Simulation summary

compound & space group & case & functional & remark & result \\
\hline
AlCl* on W(110) & - & - & rev-vdW-DF2 & - & ΔZPE_ads 0.04 eV; Bader charge on the adsorbate (net) 0.53 e; change in work function due to adsorption of one adsorbate per 1.14 nm² 0.42 eV; highest-frequency harmonic mode of the adsorbate 547 cm-1 \\
(-111)-oriented monoclinic HfO$_2$ after surface hydroxylation (2.3 × 10¹⁴ terminal and 2.3 × 10¹⁴ bridging OH groups/cm²) & - & O atom (bonded to Mo) of intact adsorbed MoO2Cl2, at a coverage of 0.76/nm² & r2SCAN ΔSCF on r2SCAN+rVV10 geometries & its lab check passed, but had no case like this & O 1s XPS peak position on a binding-energy scale zeroed at the adsorbate-free surface's vacuum level and calibrated with one measured line 535.96 eV; O 1s core-level shift with respect to the substrate line 0.75 eV; O 1s initial-state shift vs. the substrate line 1.12 eV; O 1s final-state shift vs. the substrate line -0.37 eV \\
net deposition reaction Mo(CO)₆ (g) + 2 SiH₂I₂ (g) -> MoSi₂ (s) + 6 CO (g) + 4 HI (g) & - & - & optB88-vdW//rev-vdW-DF2 & this method missed its lab check, putting depositions too far uphill & reaction energy (electronic) 6.42 eV; Gibbs free energy of reaction at 200 °C and 1 bar partial pressure of each gas 1.48 eV; Gibbs free energy of reaction at 300 °C and 1 bar partial pressure of each gas 0.55 eV; Gibbs free energy of reaction at 400 °C and 1 bar partial pressure of each gas -0.37 eV \\
Co(CH3C(CH2)CH3)(tmeda)Cl adsorbed on Al/Co-terminated CoAl(110) & - & tmeda: tetramethylethylenediamine & rev-vdW-DF2 & a bond is so stretched that an adsorbate may be little more than its pieces & Co–Cl bond length in the adsorbate 2.37 Å \\
Si3≡Si• dangling bond near the HfO$_2$/Si(001) interface & - & 0.7 Å into the Si from interface 2, the lower (001) face of Si against HfO2, total charge +1, reaction: Si-H + H in a bond of the channel → bare Si + H2 & r2SCAN & one path at one site in one model; only H's modes are counted; the same calculation in HSE06 missed its lab check & zero-point vibrational energy (ZPVE) correction to the forward barrier height, with H -0.070 eV; ΔE$_{ZPE}$‡ (forward, D) -0.050 eV; ZPE correction to the reverse activation energy (H) -0.019 eV; zero-point vibrational energy correction to the reverse activation barrier, deuterium isotope -0.013 eV; ΔE$_{ZPE}$ (reaction, H) -0.052 eV; ZPE correction to ΔE$_{rxn}$ with D in place of H -0.037 eV \\
gaseous AsCl2(NHtBu) & - & name: (tert-butylamino)dichloroarsine & ωB97X-D3(BJ) & - & zero-point energy E$_{ZP}$ 3.876 eV \\
parallel bilayer of WSi2N4 midway between AbBcBbA BcCaCcB and AbBcBbA CaAbAaC stacking & - & stacking listed bottom to top, anions in uppercase, under an out-of-plane electric field D/ε0, positive pointing up, fixed atomic positions & rev-vdW-DF2 & not checked against measurements & energy relative to AbBcBbA BcCaCcB stacking at 2 V/nm 12.72 meV per unit cell \\
HF-treated TiO$_2$ anatase (101) (bare before treatment, 1.7 HF/nm² adsorbed) & - & removal of one surface atom as H2O(g), in-plane supercell area: 1.16 nm2 & rev-vdW-DF2//r2SCAN+rVV10 & not checked against measurements; an upper bound & energy required for removal at the least strongly held site found, any ligands being taken from the surface 1.43 eV \\
K + Ni system (two neutral atoms in free space) & - & lowest state identified, spin-unrestricted SCF & scalar-relativistic r2SCAN & - & expectation value of the S² operator with the atoms 1.1 Å apart 0.75; expectation value of the S² operator with the atoms 1.2 Å apart 0.75; expectation value of the S² operator with the atoms 1.3 Å apart 0.75; expectation value of the S² operator with the atoms 1.4 Å apart 0.75; expectation value of the S² operator with the atoms 1.5 Å apart 0.76; expectation value of the S² operator with the atoms 1.6 Å apart 0.76 \\
F on O's site in amorphous InGaZnO4 (cooled at 3 K/ps) & - & at an O site originally bonded to Zn at 1.96 Å, Ga at 2.02 Å, In at 2.19 Å, In at 2.26 Å & HSE06 & a learned potential made the glass; not checked against measurements; one site in one model & O-vacancy filling reaction energy vs. ½F$_2$ (q$_{empty}$ = 0, q$_{filled}$ = +1, E$_F$ at CBM, favorable below zero) -4.75 eV; O-vacancy filling reaction energy vs. ½F$_2$ (q$_{empty}$ = +2, q$_{filled}$ = +1, E$_F$ at CBM, favorable below zero) -4.12 eV \\
boron-doped wurtzite AlN (4.17% of cation sites) & - & (0001) film, in-plane biaxial strain -1%, a single quasi-random Al$_{46}$B$_2$N$_{48}$ configuration, best (lowest) unconstrained path found for reversing P in 48 f.u. & LDA & not checked against measurements & ferroelectric switching barrier 93.0 meV per formula unit \\
otherwise clean Si(001)-2×1, with its top layer of Ge & - & reaction In(CH3)2* → InCH3* + CH3* (decomposition of an adsorbed fragment; the group's CH3 moves to a surface Ge atom that is three or more bonds from its site, and its In atom bonds to a surface Ge atom that is two bonds from its site) at the two atoms of one dimer (Ge-In(CH3)2 and Ge-CH3), 2.36 nm² cell & rev-vdW-DF2//r2SCAN+rVV10 & r2SCAN+rVV10 missed its lab check on barriers; a state with two lone dangling bonds may have a lower, spin-polarized form & forward activation energy 0.14 eV \\
Al$_7$InN$_8$ & Cm & As in an interstitial position, atomically ordered alloy & r2SCAN with HSE06 band edges & a lower state may be missing; the guest may have taken a host atom's site & most positive stable charge 5 e \\
Na atom inserted into amorphous Y$_2$Si$_2$O$_7$ & - & +1 charge state, Fermi level at the middle of the gap, averaged over supercells using the most stable site in each & DD-PBE0 on r2SCAN geometries & not checked against measurements; a learned potential made the glass; the glass settled further in some cells & solution energy relative to a free Na atom -3.27 eV \\
amorphous In-Ga-Zn oxide (In:Ga:Zn = 2:1:1) & - & O atom (bonded to 3 In and 1 Zn; 3.44 Å from the defect) at an O vacancy holding two H (charge +2; as one H on metal and a hydroxyl; the missing O was bonded to 4 In; nearest metals In at 2.0 Å, In at 2.3 Å, In at 2.4 Å, In at 2.7 Å and In at 3.6 Å) & r2SCAN & not checked against measurements; a learned potential made the glass; without the cell's charged background, about 0.2 eV higher per unit of positive charge; with the core hole its sign may differ & initial-state oxygen 1s core-electron binding energy minus its mean value in the film without defects 0.18 eV; initial-state contribution to the O 1s binding energy shift, referenced to the same atom with no defect present 0.36 eV \\
B2 AlRh & Pm-3m & - & RPBE & - & relaxed volume difference with respect to the rev-vdW-DF2 value 3.1 % \\
alpha-Al$_2$O$_3$ & - & H in an interstitial position, ground-state configuration along the migration path & PBEsol & not checked against measurements & lowest diagonal component of the elastic dipole tensor in its principal axes, for charge state +1 and a Fermi level at the valence band edge (positive if it swells the crystal) -0.8 eV; middle principal elastic dipole moment at charge +1, Fermi level at VBM (sign convention: positive expands the crystal) 3.3 eV; most positive principal value of the elastic dipole tensor for charge state +1, Fermi level pinned at the VBM (positive for an expansive defect) 10.3 eV \\
polar orthorhombic (Pca21) HfO2 with La on 12.5% of the cation sites and compensating vacancies on 3.12% of the O sites & - & stress-free, one quasi-random Hf28La4O62 cell & r2SCAN+rVV10 & not checked against measurements & isotropic aggregate bulk modulus, (K$_V$ + K$_R$)/2 202 GPa; G$_{VRH}$ 87 GPa \\
adsorbed tungsten cluster of 4 atoms on single-layer WS$_2$ & - & minimum-energy configuration found, non-reacted with the surface & r2SCAN+rVV10 & this method missed its lab check; rests on an intact structure that is metastable against reacting with the surface & binding energy per atom relative to isolated adatoms (positive = bound) 2.97 eV; detachment energy of one atom to an isolated adatom 5.12 eV; energy per atom above the bulk-metal reference 3.96 eV; average binding energy per atom of the supported cluster, free-atom reference (positive = bound) 4.39 eV; E_2 + E_2 − E$_N$ (adsorbed clusters, N the total number of atoms) 6.15 eV \\
a free-standing (100) film of 8 cation layers cut from tetragonal (P42/nmc) ZrO2 & - & indexed on a 3.6 × 3.6 × 5.2 Å cell, at +3% biaxial strain, bare & one-shot HSE06 on r2SCAN+rVV10 orbitals and geometries & not checked against measurements; the film left that phase as it relaxed, and what it became depends on the search; the k-mesh can miss a band edge & energy from the valence band maximum to the vacuum level (average of both surfaces) 6.95 eV; average electron affinity (EA) of the top and bottom surfaces 1.55 eV; theoretical bandgap energy (counting any surface states) 5.40 eV \\
gas-phase dissociative ionization e⁻ + Ti(vinyl)(OMe)3 → Ti(OMe)3 + C2H3⁺ + 2 e⁻ & - & - & ωB97M-V//ωB97X-D3(BJ) & not checked against measurements & E$_{th}$ (thermochemical, 0 K) 11.12 eV \\
reaction MoCp(NO)* → Mo(NO)* + (Cp)* on Mo(321) & - & - & RPBE//rev-vdW-DF2 & DFT didn't follow the whole path & activation energy (E$_a$) relative to the adsorbed reactant state 0.26 eV \\
SiICH$_3$ adsorbed on the (110) facet of Mo$_3$Si with Si as the terminating layer & - & - & rev-vdW-DF2 & - & nearest-neighbor distance from adsorbate Si to surface Si 2.38 Å; closest Si(ads)–Mo(surf) contact 2.46 Å; closest I(ads)–Mo(surf) contact 2.97 Å; C–H bond length in the adsorbate 1.10 Å; C–Si bond length in the adsorbate 1.89 Å; Si–I bond length in the adsorbate 2.67 Å \\
Cu$_2$O(100) with 5.6×10¹⁴ cm⁻² bridging OH (copper native oxide model) & - & reaction C3H9OSi* + H* → C3H10OSi at a full inhibitor layer of (dimethylamino)trimethylsilane (bound by SiMe3(NMe2) + H* → SiC3H9* + C2H7N; 2.8 per nm²), 1.43 nm² periodic slab model & r2SCAN+rVV10 & this method missed its lab check on layers' densities and losses; a lower path may exist; an unconfirmed saddle & barrier height 1.89 eV \\
magnesium-doped wurtzite BeO (41.7% of cation sites) & - & unstressed single-domain crystal, disorder represented by a single Be$_{28}$Mg$_{20}$O$_{48}$ quasirandom cell & PBEsol & not checked against measurements & elastic stiffness coefficient c11 (Voigt notation) 230 GPa; elastic stiffness coefficient c12 (Voigt notation) 106 GPa; elastic stiffness coefficient c13 (Voigt notation) 112 GPa; elastic stiffness coefficient c33 (Voigt notation) 211 GPa; elastic stiffness coefficient c44 (Voigt notation) 80 GPa \\
(111)-oriented CuO with a clean surface & - & reaction Cu* + Al(CH3)3(g) → [1 Al in Cu's place, with 1 CH3 adsorbed]* + Cu(CH3)2(g) at a top Cu atom (originally bonded to 3 O), in-plane supercell area: 1.39 nm2 & HSE06-D3(BJ)//r2SCAN+rVV10 & not checked against measurements; a state may be metastable; electrons also move or pair; r2SCAN+rVV10 distorts this crystal's cell & conversion reaction energy -1.30 eV \\
Ir & Fm-3m & free-standing 1.16 nm thick (100) film, 6 atomic layers, 300 K, current along [011] & PBEsol on rescaled r2SCAN geometries & not checked against measurements & width-normalised ballistic conductance for a chemical potential shift of -0.2 eV 26.4 G₀/nm; width-normalised ballistic conductance for a chemical potential shift of -0.1 eV 26.2 G₀/nm; width-normalised ballistic conductance for a chemical potential shift of +0.1 eV 24.2 G₀/nm; width-normalised ballistic conductance for a chemical potential shift of +0.2 eV 23.9 G₀/nm \\
Ga$_2$Ca & P6$_3$/mmc & relaxed using the r2SCAN functional & HSE06 + Boltzmann transport with a constant mean free path & not checked against measurements & transverse orbital magnetoresistance Δρ/ρ at Bλ = 100 T nm (averaged over three axes) 1.9 %; transverse orbital magnetoresistance Δρ/ρ at Bλ = 1000 T nm (averaged over three axes) 100 %; three-axis-averaged longitudinal orbital magnetoresistance at Bλ = 100 T·nm 0.23 %; three-axis-averaged longitudinal orbital magnetoresistance at Bλ = 1000 T·nm 5.3 % \\
reaction Rh(C2H4)2(Cp)* + O* → Rh(C2H4)2* + cyclo[CH(O)CHCHCHCH]* on Rh(111) & - & - & optB88-vdW//rev-vdW-DF2 & this method puts whole depositions too far uphill & ΔE of reaction with adsorbates at infinite separation -0.90 eV \\
gas-phase reaction PH2(OMe) → PH + MeOH & - & - & CCSD(T)//PBE0-D3(BJ) & not checked against measurements & enthalpy change of the reaction at 298 K 212.2 kJ/mol \\
Hf(HBr)NBr adsorbed on Hf/N-terminated HfN(100) & - & - & rev-vdW-DF2 & this method missed its lab check; the program warned about an electronic state & formation energy referenced to solid Hf and gas-phase HBr, NH$_3$ and H$_2$ -3.02 eV \\
α-quartz SiO$_2$ & - & complex formed by a Ge-for-Si substitution and a missing O atom, charge 0, atom: O with 1 Si at 1.61 Å and 1 Ge at 1.78 Å, 1.8 Å from the defect & r2SCAN ΔSCF & such values missed their lab check & O 1s core-level binding energy shift from the defect-free crystal -0.83 eV; initial-state term of ΔE$_B$(O 1s) (defective minus perfect crystal) -0.24 eV; core-hole screening component of the oxygen 1s XPS chemical shift vs. the defect-free crystal -0.59 eV \\